{"compound": "ordered Sc0.5In0.5N", "space_group": "No. 156", "method": "r2SCAN meta-GGA", "me* [mₑ]": 0.22}
{"compound": "KCe2FeO6", "space_group": "No. 148", "method": "r2SCAN meta-GGA", "Voigt–Reuss–Hill shear modulus [GPa]": 35.29, "E_Hill [GPa]": 90.29, "elastic stiffness constant C11 [GPa]": 174.3, "elastic stiffness constant C12 [GPa]": 85.18, "elastic stiffness constant C13 [GPa]": 7.64, "elastic stiffness constant C33 [GPa]": 109.1}